Computed values

Q: What does HSE06 hybrid DFT give for Si substituting for Sb in a sheet of BiSbTe3 (under +0.8% of biaxial strain in its plane, 25% Si)?
A: The computed widest gap near the Fermi level is 0.448 eV and the computed gap between filled and empty levels is 0.000 eV.

Q: What does DFT (PBE) give for Si_B in calcite-type InBO₃ (R-3c) (on 1 of 8 sublattice sites)?
A: The lattice constant a is 4.951 Å, the lattice constant c is 15.86 Å, the mean distance from the doped site to its 3 nearest neighbours is 1.601 Å and the change in volume per atom is 3.213 %.

Task: estimate the DFT (PBEsol) result for neutral Al_In (site 3 of 3) in In₃GaAl₂N₆ (P3m1) (36-atom host supercell).
Answer: mean outward shift of the defect site's first shell of neighbours -0.209 Å and largest shift of a host atom 0.257 Å

Q: What does DFT (PBEsol) give for neutral Al_Ga in Ga₂BAl₃N₆ (P31m) (36-atom host supercell)?
A: The mean outward shift of the defect site's first shell of neighbours is -0.047 Å and the largest shift of a host atom is 0.056 Å.

Q: What does DFT (PBEsol) give for Bi_Te in Ge₂SeTe (Cm) (biaxial ε_∥ = -1% in (010) ∥ {11-20}_hex of the parent lattice, 25% Bi-doped)?
A: The lattice constant a is 7.115 Å, the lattice constant b is 4.045 Å, the lattice constant c is 6.908 Å, the mean distance from the doped site to its 6 nearest neighbours is 2.914 Å and the change in volume per atom is -0.278 %.

Task: estimate the DFT (PBE) result for the (110) surface of orthorhombic tridymite (SiO₂) (C222₁) (4.4 Å thick film).
Answer: ionization potential 8.33 eV
As measured, SiO2 (amorphous) has an ionisation energy of 9.4 eV.

Q: What does DFT (PBE) give for a neutral Ti-on-Ba antisite in tetragonal BaTiO3 (P4mm) (40-atom cell) (remark: doubtful: the moment doesn't fit the electron count, so bands are partly filled on this k-mesh)?
A: The net spin moment of the cell is 1.106 μB and the largest spin moment on one atom is 0.560 μB.

Task: estimate the DFT (PBE) result for the (100) surface of HfTiN2 (P4/nmm) (9.4 Å film).
Answer: density of states within about 0.2 eV of the Fermi level 0.394 states/eV per atom

Task: estimate the r2SCAN meta-GGA result for Sb₄SeTe₅ (P2/m) (remark: doubtful: it includes the strain energy of another functional's geometry).
Answer: formation energy -0.14 eV per atom

Task: estimate the DFT (PBE) result for neutral V_Ge (4-fold site) in Ge₂SiN₄ (Imma) (28-atom host supercell) (remark: doubtful: the cell, or its vacuum, may be too small for this result).
Answer: mean outward shift of the defect site's first shell of neighbours 0.271 Å and largest shift of a host atom 0.413 Å

Q: What does SCAN give for Y₂ScInN₄ (P4mm)?
A: The computed band gap is 0.81 eV.

Task: estimate the PBE+D3(BJ) result for Bi2Sb2S3TeSe2 (Pm) (remark: doubtful).
Answer: hole mass (harmonic mean over directions) 0.470 m_e

Task: estimate the HSE06@PBE result for SnPtS4 (C2/m).
Answer: computed smallest direct gap 2.107 eV

Q: What does DFT (PBE) give for B_Si in zinc-blende SiGe (F-43m) (on 1 of 16 sublattice sites) (remark: doubtful)?
A: The substitution energy is 0.82 eV.

Task: estimate the DFT-LDA result for B_Si (site 3 of 3) in SnSi₆Ge₇ (C2) (16.7% B-doped).
Answer: computed widest gap near the Fermi level 0.326 eV and computed gap between filled and empty levels 0.000 eV

Q: What does PET-OMAD-S (machine-learned potential) give for In₄As₃N (Pm-3m)?
A: The formation energy is 0.28 eV per atom.

Task: estimate the DFT (PBE) result for As_Si in ε-CoSi (on 1 of 16 sublattice sites).
Answer: substitution energy 1.46 eV

Task: estimate the HSE06@PBE result for the (11-20) surface of ZrSiC2 (P3m1) (8.2 Å film) (remark: doubtful: the cells may differ in a second way, such as a distortion that only some of them made, so their differences needn't come from the stated change).
Answer: computed band gap 1.06 eV

Q: What does MACE-MPA-0 (machine-learned potential) give for the (001) surface of BiS₂ (C2/m) (22.0 Å thick film)?
A: The surface energy is 0.12 J/m².

Task: estimate the revPBE result for Sb_Hf in 1T-HfS₂ ((0001)-oriented, in-plane biaxial strain of +3%, 1 of 9 sites doped) (remark: doubtful: it includes the strain energy of another functional's geometry).
Answer: substitution energy 4.94 eV

Q: What does r²SCAN+D3(BJ) give for NbWS₂Se₂ (Pm)?
A: The computed band gap is 0.00 eV.

Q: What does DFT-LDA give for a sheet of CdPO3?
A: The computed band gap is 1.65 eV.

Task: estimate the r2SCAN meta-GGA result for In₇N₂P₅ (Cm) (remark: doubtful: it includes the strain energy of another functional's geometry).
Answer: formation energy -0.20 eV per atom

Q: What does r2SCAN meta-GGA give for emplectite CuBiS₂ (remark: doubtful: it includes the strain energy of another functional's geometry)?
A: The formation energy is -0.37 eV per atom.
Experimentally, it has a formation enthalpy of -138.2 kJ/mol (298 K, EMF).

Task: estimate the DFT (PBE) result for the (100) surface of GaIn₂PAs₂ (I-4m2) (4.2 Å thick film).
Answer: surface energy 0.41 J/m²

Q: What does DFT (PBE) give for Nb substituting for Mo (site 3 of 3) in Ti3Mo3Al2C4 (P3m1) (1 in 12)?
A: The density of states within about 0.4 eV of the Fermi level is 0.416 states/eV per atom.

Task: estimate the DFT (PBE) result for the (100) surface of WPtNi (Imm2) (6.8 Å thick film).
Answer: density of states within about 0.2 eV of the Fermi level 0.842 states/eV per atom

Q: What does DFT (PBEsol) give for N_O (site 3 of 5) in Li₂H₂SeO₅ (P2₁) (10% N-doped)?
A: The computed widest gap near the Fermi level is 2.409 eV and the computed gap between filled and empty levels is 0.763 eV.

Task: estimate the PBE+D3(BJ) result for an isolated sheet of W₃S₅Te (Cm) (1-layer slab).
Answer: cleavage energy 0.55 J/m²

Q: What does DFT-LDA give for an isolated sheet of WSSe (P-3m1) (2-layer)?
A: The hole mass (harmonic mean over directions) is 0.665 m_e.

Task: estimate the SevenNet-l3i5 (machine-learned potential) result for a neutral Br vacancy in SrHBr (P4/nmm) (24-atom cell, from the pure elements).
Answer: formation energy 3.08 eV

Q: What does DFT (PBEsol) give for the (010) surface of Al₂Se₃ (Cc) (13.4 Å thick film)?
A: The electron affinity is 4.14 eV.